Relaxed structures from a DFT study of Mg on Si's site at the C core of the Frank partial of vacancy type in SiC (P63mc)

They can include metastable forms and reference structures, such as a clean host or a free molecule. Learned potentials proposed many of the starting structures, and made any amorphous part.

The defect in the dipole's cell (C360MgSi359, charge +2), relaxed in r2SCAN:
720
Lattice="15.9459 -19.0004 0.0069 16.0182 19.0004 0.1043 0 0 12.3107" pbc="T T T"
Si 17.687 -13.536 0.037
C 17.709 -11.623 0.046
Si 15.934 -10.964 0.033
C 15.941 -9.072 0.04
C 14.214 -6.498 0.037
C 10.786 -3.76 0.043
C 3.551 2.264 0.03
Si 21.258 -10.863 0.065
C 21.256 -8.984 0.065
Si 19.476 -8.424 0.058
Si 24.8 -8.036 0.07
C 19.491 -6.54 0.068
Si 15.998 -5.933 0.055
Si 21.245 -5.859 0.075
C 16.053 -4.063 0.075
C 21.265 -3.996 0.088
Si 12.604 -3.373 0.063
Si 17.815 -3.437 0.089
C 17.889 -1.564 0.119
C 12.732 -1.538 0.095
Si 11.034 -0.929 0.096
Si 16.153 -0.939 0.108
Si 21.369 -0.911 0.138
C 11.001 0.869 0.109
C 16.119 0.926 0.131
Si 14.383 1.542 0.112
C 8.934 2.83 0.091
Si 5.342 2.964 0.053
C 14.281 3.4 0.104
C 19.486 3.422 0.134
Si 10.724 3.741 0.09
Si 21.242 3.991 0.138
Si 16.027 4.055 0.114
C 5.354 4.907 0.058
C 10.67 5.591 0.086
Si 7.099 5.758 0.071
C 16 5.927 0.103
C 21.267 5.851 0.108
Si 12.452 6.371 0.092
Si 17.765 6.572 0.107
C 7.121 7.658 0.069
C 12.463 8.246 0.086
C 17.763 8.464 0.096
Si 10.657 8.682 0.078
Si 15.988 9.079 0.091
C 10.663 10.56 0.069
Si 9.21 1.01 0.217
Si 19.544 1.553 0.191
C 21.277 0.918 0.284
C 8.051 -3.373 1.421
C 25.255 0.463 1.36
C 16.754 -16.74 1.543
C 13.22 -14.038 1.535
C 9.726 -11.108 1.534
C 7.946 -8.407 1.522
Si 11.527 -8.171 1.546
C 6.182 -5.677 1.51
Si 8.001 -5.28 1.47
C 2.638 -2.883 1.506
Si 4.471 -2.291 1.5
Si 24.233 -1.102 1.543
Si 0.746 0.336 1.515
Si 27.174 0.532 1.508
C 18.595 -14.177 1.578
Si 15.014 -13.482 1.554
Si 20.372 -13.469 1.591
C 15.037 -11.567 1.568
C 20.39 -11.559 1.598
Si 18.595 -10.976 1.588
Si 13.282 -10.829 1.554
C 18.6 -9.084 1.593
C 13.275 -8.94 1.561
C 23.926 -8.744 1.608
Si 16.833 -8.452 1.583
Si 22.121 -8.295 1.606
C 16.858 -6.566 1.593
C 22.125 -6.431 1.612
C 11.549 -6.291 1.555
Si 13.366 -5.852 1.578
Si 18.622 -5.933 1.607
Si 23.871 -5.706 1.606
C 18.664 -4.062 1.624
C 13.439 -4.001 1.603
C 23.85 -3.888 1.601
Si 15.218 -3.428 1.618
Si 20.412 -3.401 1.632
Si 9.88 -3.089 1.56
Si 25.502 -2.975 1.601
C 29.104 -2.933 1.594
C 15.304 -1.561 1.643
Si 13.583 -0.934 1.638
C 4.434 -0.326 1.581
C 30.869 -0.301 1.597
C 13.554 0.911 1.648
C 6.284 2.382 1.618
C 27.352 2.52 1.592
Si 2.619 2.907 1.56
Si 29.168 3.029 1.618
Si 8.001 3.323 1.635
C 11.658 3.298 1.63
Si 23.867 3.798 1.586
Si 13.405 3.983 1.639
C 8.013 5.215 1.617
C 23.923 5.643 1.601
C 13.359 5.831 1.633
C 18.633 5.932 1.648
Si 25.744 5.996 1.621
Si 9.768 6.099 1.624
Si 15.12 6.535 1.639
Si 20.409 6.508 1.644
C 9.792 7.976 1.617
Si 7.979 8.383 1.607
C 15.118 8.42 1.63
C 20.413 8.391 1.632
Si 23.988 8.706 1.626
Si 13.327 8.941 1.623
Si 18.653 9.08 1.632
C 13.318 10.839 1.613
C 18.644 10.983 1.624
Si 11.511 11.299 1.607
Si 22.206 11.404 1.622
Si 16.86 11.637 1.618
C 11.497 13.212 1.599
C 16.847 13.563 1.61
Si 13.216 14.088 1.598
Si 18.646 14.183 1.611
Si 14.958 16.757 1.599
C 20.504 -1.542 1.668
C 10.042 -1.244 1.658
Si 18.749 -0.936 1.662
C 8.829 -0.257 1.704
C 18.698 0.928 1.713
Si 11.816 1.486 1.652
Si 16.965 1.562 1.672
C 16.889 3.437 1.654
C 22.082 3.361 1.683
Si 18.637 4.057 1.667
Si 22.165 1.516 1.864
Si 6.105 0.484 1.997
C 7.532 -0.7 2.113
Si 24.471 1.275 2.843
Si 7.233 -2.577 2.876
C 8.857 -5.97 3.035
Si 5.332 -4.948 3.046
C 5.381 -2.963 3.033
C 14.021 -16.688 3.053
Si 15.843 -16.085 3.078
C 15.897 -14.163 3.094
Si 17.688 -13.534 3.114
Si 12.369 -13.3 3.073
C 17.71 -11.622 3.123
C 12.379 -11.389 3.089
Si 15.935 -10.963 3.11
Si 21.255 -10.862 3.141
Si 10.633 -10.583 3.075
C 15.942 -9.072 3.117
C 21.255 -8.983 3.142
C 10.607 -8.693 3.08
Si 14.188 -8.375 3.104
Si 19.475 -8.422 3.136
Si 24.8 -8.036 3.147
Si 8.856 -7.877 3.056
C 14.219 -6.5 3.114
C 19.49 -6.539 3.146
C 24.803 -6.168 3.144
Si 16.002 -5.934 3.133
Si 10.693 -5.605 3.088
Si 26.523 -5.267 3.144
C 10.748 -3.736 3.113
Si 12.594 -3.364 3.138
Si 23 -3.312 3.138
C 26.494 -3.34 3.139
Si 28.151 -2.333 3.125
C 23.163 -1.417 3.112
C 1.662 -0.312 3.064
C 28.047 -0.27 3.073
Si 3.456 0.33 3.1
Si 29.936 0.359 3.126
C 3.544 2.271 3.108
Si 5.323 3.038 3.139
C 24.686 3.092 3.106
Si 26.53 3.322 3.137
C 5.344 4.943 3.132
Si 7.099 5.773 3.149
C 7.12 7.666 3.145
C 10.663 10.561 3.146
Si 14.174 11.553 3.15
C 14.149 13.495 3.139
Si 15.929 14.191 3.145
C 15.9 16.122 3.139
Si 17.719 16.757 3.149
Si 21.244 -5.859 3.152
C 16.062 -4.064 3.151
C 21.264 -3.995 3.166
Si 17.821 -3.438 3.166
C 17.897 -1.565 3.194
C 12.741 -1.533 3.18
Si 11.048 -0.907 3.192
Si 16.164 -0.939 3.183
Si 21.368 -0.911 3.215
C 11.038 0.889 3.201
C 16.135 0.926 3.201
Si 14.407 1.545 3.181
C 8.951 2.839 3.17
C 14.287 3.403 3.178
C 19.484 3.422 3.211
Si 10.731 3.745 3.171
Si 21.241 3.99 3.216
Si 16.031 4.056 3.189
C 26.591 5.243 3.159
C 10.675 5.595 3.164
C 21.266 5.85 3.186
C 16.003 5.928 3.18
Si 23.065 6.323 3.151
Si 12.455 6.374 3.171
Si 17.766 6.573 3.183
C 12.464 8.248 3.163
C 23.069 8.195 3.161
C 17.764 8.466 3.172
Si 10.658 8.684 3.155
Si 21.318 8.952 3.169
Si 15.989 9.08 3.167
C 21.306 10.847 3.164
C 15.974 10.984 3.157
Si 19.543 11.59 3.161
C 19.544 13.522 3.155
Si 9.237 1.011 3.306
Si 19.539 1.552 3.267
C 21.273 0.917 3.361
C 25.254 0.463 4.438
C 8.027 -3.303 4.486
Si 6.103 0.509 4.505
C 16.751 -16.739 4.621
C 13.22 -14.037 4.612
Si 15.014 -13.481 4.632
C 15.037 -11.567 4.645
C 9.725 -11.108 4.611
Si 13.281 -10.828 4.632
C 13.274 -8.939 4.638
C 7.947 -8.401 4.593
Si 11.526 -8.168 4.621
C 11.549 -6.288 4.624
C 6.183 -5.673 4.591
Si 8.001 -5.272 4.561
Si 9.871 -3.038 4.647
C 2.636 -2.884 4.583
Si 4.464 -2.289 4.587
Si 24.233 -1.102 4.621
C 4.4 -0.321 4.641
Si 0.739 0.337 4.6
Si 27.174 0.532 4.585
Si 2.614 2.911 4.643
C 18.593 -14.173 4.656
Si 20.368 -13.461 4.679
C 20.389 -11.553 4.679
Si 18.594 -10.973 4.666
C 18.6 -9.082 4.671
C 23.925 -8.743 4.686
Si 16.833 -8.452 4.661
Si 22.12 -8.294 4.684
C 16.858 -6.566 4.672
C 22.124 -6.43 4.69
Si 13.368 -5.851 4.65
Si 18.623 -5.932 4.686
Si 23.871 -5.706 4.683
C 18.665 -4.061 4.703
C 13.444 -4.002 4.668
C 23.85 -3.887 4.679
Si 15.223 -3.429 4.689
Si 20.412 -3.401 4.711
Si 25.501 -2.975 4.679
C 29.104 -2.933 4.668
C 15.322 -1.563 4.718
C 20.504 -1.542 4.747
C 10.033 -1.192 4.745
Si 13.608 -0.931 4.713
Si 18.749 -0.936 4.742
C 30.865 -0.302 4.675
C 13.604 0.914 4.716
Si 11.886 1.504 4.718
C 6.269 2.436 4.685
C 27.352 2.52 4.67
Si 29.168 3.029 4.695
Si 8.012 3.341 4.706
C 11.676 3.312 4.708
C 16.887 3.437 4.733
Si 23.867 3.798 4.663
Si 13.415 3.99 4.717
Si 18.636 4.056 4.745
C 8.012 5.229 4.692
C 23.923 5.643 4.679
C 13.366 5.837 4.711
C 18.633 5.932 4.726
Si 25.744 5.996 4.699
Si 9.771 6.105 4.702
Si 15.124 6.538 4.716
Si 20.409 6.508 4.722
C 9.793 7.98 4.695
Si 7.979 8.386 4.686
C 15.12 8.422 4.707
C 20.412 8.392 4.71
Si 23.989 8.709 4.7
Si 13.328 8.943 4.701
Si 18.652 9.079 4.709
C 13.318 10.84 4.69
C 18.643 10.982 4.7
Si 11.511 11.299 4.684
Si 22.208 11.402 4.702
Si 16.858 11.637 4.695
C 11.497 13.212 4.676
C 16.846 13.563 4.686
Si 13.216 14.088 4.675
Si 18.643 14.182 4.69
Si 14.958 16.757 4.673
C 18.697 0.928 4.793
Si 16.963 1.561 4.753
C 22.082 3.36 4.76
C 8.889 -0.052 4.865
Si 22.163 1.516 4.941
C 7.525 -0.271 5.553
Si 24.471 1.275 5.921
C 14.019 -16.689 6.131
Si 8.862 -7.881 6.129
C 8.866 -5.991 6.106
Si 5.312 -4.983 6.139
C 5.351 -2.988 6.127
Si 7.199 -2.828 6.077
C 1.673 -0.308 6.138
Si 15.841 -16.085 6.157
C 15.896 -14.163 6.172
Si 17.686 -13.533 6.193
Si 12.37 -13.301 6.151
C 17.709 -11.621 6.202
C 12.38 -11.39 6.167
Si 15.934 -10.963 6.188
Si 21.256 -10.859 6.221
Si 10.635 -10.584 6.152
C 15.941 -9.072 6.195
C 21.255 -8.981 6.22
C 10.61 -8.697 6.154
Si 14.186 -8.374 6.182
Si 19.475 -8.422 6.214
Si 24.8 -8.036 6.225
C 14.217 -6.498 6.191
C 19.49 -6.539 6.224
C 24.803 -6.168 6.222
Si 16 -5.934 6.211
Si 21.244 -5.859 6.231
Si 10.695 -5.603 6.155
Si 26.523 -5.267 6.221
C 16.058 -4.064 6.23
C 21.264 -3.995 6.244
C 10.781 -3.736 6.16
Si 12.61 -3.364 6.203
Si 17.819 -3.438 6.245
Si 23 -3.312 6.216
C 26.495 -3.34 6.216
Si 28.152 -2.334 6.201
C 12.771 -1.536 6.249
C 23.163 -1.417 6.19
C 28.046 -0.271 6.151
Si 3.49 0.341 6.181
Si 29.932 0.358 6.204
C 3.541 2.274 6.183
C 8.986 2.886 6.244
Si 5.325 3.01 6.222
C 24.685 3.092 6.184
Si 26.53 3.322 6.215
C 5.344 4.935 6.214
C 26.591 5.243 6.237
C 10.684 5.607 6.243
Si 7.096 5.772 6.23
Si 23.066 6.325 6.228
Si 12.46 6.379 6.249
C 7.12 7.667 6.224
C 23.07 8.198 6.237
C 12.466 8.252 6.241
C 17.764 8.465 6.249
Si 10.659 8.685 6.234
Si 21.318 8.953 6.247
Si 15.989 9.08 6.245
C 10.663 10.562 6.224
C 21.305 10.848 6.242
C 15.973 10.983 6.235
Si 14.174 11.553 6.228
Si 19.537 11.583 6.241
C 14.146 13.494 6.216
C 19.528 13.512 6.233
Si 15.926 14.191 6.222
C 15.89 16.122 6.211
Si 17.705 16.76 6.225
C 17.897 -1.565 6.275
Si 11.088 -0.893 6.251
Si 16.164 -0.94 6.266
Si 21.368 -0.911 6.294
C 11.18 0.906 6.272
C 16.134 0.925 6.289
Si 9.427 1.118 6.277
Si 14.404 1.544 6.275
Si 19.538 1.552 6.347
C 14.286 3.403 6.262
C 19.483 3.422 6.289
Si 10.749 3.764 6.252
Si 21.24 3.99 6.294
Si 16.03 4.056 6.27
C 16.003 5.928 6.259
C 21.266 5.85 6.263
Si 17.766 6.572 6.262
C 21.272 0.917 6.439
C 7.529 -0.25 6.97
C 8.115 -3.438 7.485
C 25.255 0.463 7.516
Si 8.005 -5.281 7.644
C 2.598 -2.886 7.647
C 16.75 -16.74 7.698
C 18.593 -14.174 7.734
C 13.221 -14.038 7.69
Si 15.014 -13.482 7.71
C 15.037 -11.567 7.723
C 9.726 -11.107 7.688
Si 18.594 -10.974 7.745
Si 13.281 -10.828 7.709
C 18.599 -9.083 7.749
C 13.274 -8.939 7.715
Si 16.832 -8.451 7.739
C 7.948 -8.4 7.669
Si 11.525 -8.168 7.697
C 16.857 -6.566 7.75
C 11.546 -6.288 7.698
Si 13.364 -5.851 7.728
C 6.177 -5.676 7.675
C 13.437 -4.001 7.749
Si 9.872 -3.07 7.677
C 29.104 -2.934 7.746
Si 4.426 -2.3 7.7
Si 24.233 -1.102 7.699
C 4.401 -0.316 7.709
C 8.87 -0.082 7.691
Si 0.738 0.335 7.672
Si 27.174 0.531 7.664
C 27.352 2.52 7.748
Si 2.614 2.91 7.718
Si 23.867 3.799 7.741
Si 20.368 -13.462 7.754
C 20.388 -11.553 7.757
C 23.926 -8.743 7.764
Si 22.121 -8.294 7.762
C 22.124 -6.431 7.768
Si 18.622 -5.932 7.764
Si 23.871 -5.706 7.761
C 18.663 -4.062 7.782
C 23.851 -3.888 7.757
Si 15.218 -3.429 7.771
Si 20.411 -3.401 7.789
Si 25.502 -2.975 7.757
C 15.317 -1.563 7.802
C 20.504 -1.542 7.826
C 10.022 -1.212 7.754
Si 13.602 -0.931 7.796
Si 18.749 -0.936 7.822
C 30.865 -0.303 7.751
C 13.597 0.913 7.827
Si 11.873 1.498 7.83
Si 16.964 1.561 7.837
C 6.266 2.424 7.76
Si 29.168 3.028 7.774
Si 8.01 3.332 7.781
C 11.673 3.309 7.8
C 16.888 3.437 7.814
C 22.082 3.36 7.838
Si 13.412 3.988 7.802
Si 18.636 4.056 7.824
C 8.011 5.225 7.771
C 23.923 5.644 7.756
C 13.365 5.836 7.79
C 18.632 5.932 7.804
Si 25.744 5.997 7.776
Si 9.769 6.103 7.779
Si 15.123 6.537 7.795
Si 20.408 6.508 7.8
C 9.793 7.98 7.773
Si 7.979 8.385 7.764
C 15.12 8.421 7.785
C 20.412 8.39 7.787
Si 23.989 8.711 7.777
Si 13.328 8.942 7.779
Si 18.652 9.077 7.787
C 13.318 10.839 7.768
C 18.64 10.977 7.779
Si 11.511 11.299 7.762
Si 22.204 11.408 7.785
Si 16.856 11.635 7.774
C 11.496 13.212 7.754
C 16.838 13.559 7.764
Si 13.215 14.087 7.753
Si 18.633 14.182 7.775
Si 14.957 16.755 7.751
C 18.697 0.928 7.874
Si 6.103 0.486 8.02
Si 22.163 1.516 8.019
Si 24.471 1.275 8.999
C 14.021 -16.689 9.209
Si 15.843 -16.087 9.236
Si 12.37 -13.301 9.229
C 12.38 -11.39 9.244
Si 10.635 -10.584 9.23
C 10.611 -8.697 9.232
Si 8.86 -7.884 9.21
C 8.864 -5.999 9.192
Si 10.687 -5.611 9.232
Si 5.311 -4.916 9.212
C 10.755 -3.742 9.241
C 5.203 -2.998 9.209
Mg 7.248 -2.544 9.166
C 1.656 -0.315 9.217
C 28.048 -0.271 9.23
Si 3.454 0.325 9.247
C 15.897 -14.164 9.251
Si 17.688 -13.535 9.272
C 17.71 -11.622 9.28
Si 15.935 -10.963 9.266
Si 21.256 -10.863 9.3
C 15.941 -9.072 9.273
C 21.255 -8.984 9.298
Si 14.186 -8.374 9.259
Si 19.475 -8.423 9.292
Si 24.8 -8.036 9.303
C 14.215 -6.498 9.269
C 19.49 -6.54 9.302
C 24.804 -6.168 9.3
Si 15.999 -5.934 9.289
Si 21.244 -5.859 9.308
Si 26.524 -5.268 9.299
C 16.056 -4.064 9.309
C 21.264 -3.995 9.322
Si 12.588 -3.367 9.283
Si 17.817 -3.438 9.323
Si 23 -3.313 9.294
C 26.495 -3.34 9.295
Si 28.153 -2.334 9.28
C 12.731 -1.535 9.321
C 23.163 -1.417 9.268
Si 11.031 -0.917 9.311
Si 16.161 -0.94 9.346
Si 29.937 0.358 9.283
C 11.005 0.878 9.336
Si 9.186 0.971 9.309
C 3.54 2.271 9.259
C 8.948 2.83 9.317
Si 5.324 3.029 9.292
C 24.685 3.092 9.261
Si 26.53 3.322 9.292
C 14.287 3.402 9.343
Si 10.72 3.738 9.327
Si 16.03 4.056 9.35
C 5.344 4.94 9.293
C 26.591 5.243 9.314
C 10.672 5.592 9.32
Si 7.099 5.768 9.307
C 16.002 5.928 9.337
C 21.267 5.85 9.341
Si 23.066 6.325 9.305
Si 12.452 6.372 9.326
Si 17.766 6.572 9.34
C 7.121 7.663 9.303
C 12.463 8.247 9.319
C 23.07 8.197 9.314
C 17.764 8.464 9.329
Si 10.658 8.683 9.312
Si 21.317 8.952 9.324
Si 15.989 9.079 9.324
C 10.663 10.561 9.302
C 21.302 10.841 9.319
C 15.973 10.981 9.314
Si 14.173 11.552 9.306
Si 19.537 11.589 9.318
C 14.144 13.492 9.295
C 19.525 13.505 9.311
Si 15.923 14.187 9.302
C 15.887 16.118 9.295
Si 17.702 16.751 9.309
C 17.895 -1.565 9.355
Si 21.368 -0.911 9.372
C 16.133 0.926 9.375
Si 14.404 1.544 9.362
Si 19.54 1.552 9.426
C 19.484 3.422 9.368
Si 21.241 3.99 9.371
C 21.274 0.917 9.517
Si 6.139 0.413 10.518
C 25.256 0.463 10.593
C 6.177 -5.683 10.742
Si 8.011 -5.308 10.736
Si 4.421 -2.305 10.729
Si 27.175 0.531 10.741
C 16.754 -16.741 10.778
C 18.595 -14.177 10.814
C 13.221 -14.038 10.767
Si 15.014 -13.482 10.787
Si 20.372 -13.471 10.839
C 15.037 -11.568 10.801
C 20.39 -11.559 10.838
C 9.726 -11.108 10.766
Si 18.595 -10.976 10.823
Si 13.282 -10.829 10.787
C 18.6 -9.084 10.826
C 13.274 -8.94 10.793
C 23.926 -8.745 10.842
Si 16.833 -8.452 10.817
C 7.948 -8.405 10.751
Si 22.121 -8.295 10.839
Si 11.525 -8.17 10.776
C 16.857 -6.566 10.827
C 22.125 -6.431 10.845
C 11.546 -6.289 10.779
Si 13.362 -5.851 10.806
Si 18.622 -5.933 10.841
Si 23.871 -5.706 10.839
C 13.432 -4 10.826
C 23.851 -3.888 10.834
C 8.141 -3.501 10.802
Si 15.212 -3.428 10.846
Si 9.885 -3.128 10.813
Si 25.503 -2.975 10.834
C 2.592 -2.889 10.758
C 29.104 -2.934 10.826
Si 24.234 -1.102 10.776
C 4.403 -0.328 10.778
C 8.806 -0.334 10.85
C 30.869 -0.303 10.834
Si 0.747 0.334 10.758
C 6.278 2.376 10.822
C 27.352 2.52 10.825
Si 2.62 2.905 10.798
Si 7.998 3.31 10.842
Si 23.867 3.799 10.818
C 8.013 5.209 10.848
C 23.923 5.644 10.834
Si 7.979 8.383 10.842
C 13.318 10.838 10.846
Si 11.511 11.299 10.84
C 11.496 13.212 10.833
C 16.838 13.558 10.844
Si 13.215 14.087 10.832
Si 18.633 14.181 10.847
Si 14.958 16.756 10.833
C 18.663 -4.062 10.859
Si 20.411 -3.401 10.867
C 15.3 -1.56 10.876
C 20.504 -1.542 10.903
C 10.025 -1.268 10.866
Si 13.579 -0.934 10.866
Si 18.749 -0.936 10.899
C 13.545 0.911 10.886
Si 11.8 1.481 10.874
Si 16.965 1.562 10.915
Si 29.169 3.028 10.851
C 11.655 3.296 10.869
C 16.889 3.437 10.891
C 22.083 3.361 10.915
Si 13.401 3.981 10.875
Si 18.637 4.057 10.902
C 13.358 5.83 10.867
C 18.633 5.932 10.882
Si 25.744 5.997 10.854
Si 9.766 6.097 10.855
Si 15.119 6.534 10.873
Si 20.409 6.508 10.878
C 9.792 7.976 10.851
C 15.118 8.419 10.864
C 20.412 8.39 10.866
Si 23.989 8.709 10.855
Si 13.326 8.94 10.857
Si 18.652 9.079 10.866
C 18.641 10.978 10.858
Si 22.202 11.407 10.854
Si 16.857 11.635 10.852
C 18.699 0.928 10.952
Si 22.166 1.516 11.096
C 7.513 -0.736 11.271
Si 7.25 -2.63 12.107
Si 24.472 1.275 12.076
C 14.021 -16.689 12.286
Si 15.843 -16.086 12.312
C 15.896 -14.164 12.328
Si 12.37 -13.302 12.306
C 12.381 -11.392 12.322
Si 10.636 -10.587 12.308
C 10.614 -8.702 12.313
Si 14.185 -8.374 12.337
Si 8.863 -7.897 12.295
C 8.873 -6.023 12.284
Si 10.695 -5.623 12.323
Si 5.328 -4.95 12.274
C 5.375 -2.974 12.262
C 23.164 -1.417 12.345
C 1.692 -0.31 12.302
C 28.047 -0.27 12.307
Si 3.523 0.335 12.322
C 24.686 3.093 12.339
C 24.804 -6.168 12.378
Si 26.523 -5.268 12.377
Si 23 -3.313 12.371
C 26.495 -3.34 12.373
Si 28.153 -2.334 12.359
Si 29.935 0.358 12.36
Si 26.53 3.322 12.37
C 26.591 5.243 12.392
Si 23.066 6.324 12.383
C 23.071 8.197 12.394
Si 21.318 8.952 12.401
C 21.305 10.844 12.397
C 15.973 10.982 12.392
Si 14.174 11.552 12.384
Si 19.541 11.59 12.393
C 14.146 13.494 12.374
C 19.538 13.518 12.386
Si 15.926 14.191 12.38
C 15.889 16.122 12.379
Si 17.706 16.758 12.389
